CHGNet 0.3.0 (machine-learned potential) gives InGa3As4 (space group I-42m) (at 3 GPa) a lowest zone-center optical phonon frequency (negative if imaginary) of 37.98 1/cm.

r²SCAN gives AgSiSr (space group #194) a lowest zone-center optical phonon frequency (negative if imaginary) of 67.28 1/cm.

HSE06 predicts that MnRh (space group Pm-3m) (+2.4% biaxial strain in the (110) plane) has a lowest zone-center optical phonon frequency (negative if imaginary) of 188.3 1/cm.

HSE06 gives tantala (Ta₂O₅) (space group #59) (under uniaxial strain of +1% in the [001] direction) a theoretical electronic band gap of 3.99 eV. In experiments on unstrained Ta2O5 (phase not stated), the band gap is 4.2 eV (300 K).

PBEsol predicts that cubic perovskite cesium magnesium trichloride (space group #221) (at 4 gigapascals) (remark: without LO-TO splitting) has a highest Γ-point phonon frequency of 321 1/cm.

SevenNet-0 (machine-learned potential) predicts that hexagonal germania has an E_f of -1.67 eV atom⁻¹. Experimentally, it has a formation enthalpy of -1.904 eV/atom (hexagonal, 298 K).

PET-OMat-S+D3(BJ) (machine-learned potential) gives ordered In₂Se₂.₅S₀.₅ (space group #8) (under uniaxial strain of -1.2% in the [010] direction) an E_strain of 0.970 meV per atom and a uniaxial stress (tension positive) of -1.038 GPa.

r²SCAN gives BeCaS₄Zn₂ (space group #156) an average electron effective mass of 0.31 m_e.